Computed values

At the r2SCAN level, indium germanate (In₂Ge₂O₇) (C2/m) (at p = 9 GPa) shows a theoretical band gap E_g of 3.1 eV. In experiments on In2Ge2O7 (C2/m) at ambient pressure, the band gap is 4.43 eV.

According to PET-OMat-S (machine-learned potential), GdCu2Ge2 (I4/mmm) has an atomic volume of 17 Å³ per atom.

At the OFR2 level, Ru₄CoIr₇ (C2) (-3.6% strain along [010], no Poisson relaxation) shows an electronic DOS in a window of about ±0.4 eV centered on the Fermi energy of 0.947 states/eV per atom.

According to PET-OMat-S (machine-learned potential), Hf₂Ta₃N₄ (P3̄m1) has a formation energy of -1.3 eV/atom.

At the HSE06 level, BeHg3S4 (P-43m) shows an effective mass of electrons of 0.14 m0.

According to PBEsol, RhNi₃Al₄ (P4/mmm) has an atomic volume of 12 Å³ per atom.

According to r²SCAN+rVV10, V₄N (Pm3̄m) (+0.5% (110) biaxial strain) has an atomic volume of 12 Å³ per atom.

According to PBEsol, Nb12MoW3 (I4/mmm) (+1% biaxial strain in the (001) plane) has an electronic DOS in a window of about ±0.4 eV centered on the Fermi energy of 1.093 states/eV per atom, a ΔE vs. the undeformed cell of 2.611 meV atom⁻¹ and an average in-plane normal stress (+ tensile, − compressive) of 2.719 GPa.

According to PBEsol+SOC, neptunium monotelluride (NpTe) (Fm3̄m) has an electronic DOS in a window of about ±0.2 eV centered on the Fermi energy of 3.464 states/eV per atom, a max. atomic spin moment m_s of 3.534 Bohr magnetons and a maximum on-site orbital magnetic moment (absolute value) of 3.389 Bohr magnetons.

At the HSE06 level, ordered GaAs₀.₄Sb₀.₆ (I4̄m2) shows an a-axis lattice constant of 4.216 Å, a c of 29.69 Å, a theoretical density of 5.436 g/cm³, an average nearest-neighbour interatomic distance of 2.567 Å, a shortest center-to-vertex distance in the Ga coordination polyhedron of 2.508 Å and a largest Ga–ligand distance in the first coordination shell of 2.628 Å.

According to r2SCAN, TaRh6Au2 (Immm) has an atomic volume of 15 Å³ per atom.

According to r2SCAN, Sr2ZrAu3Sb4 (P-4m2) has an atomic volume of 26 Å³ per atom.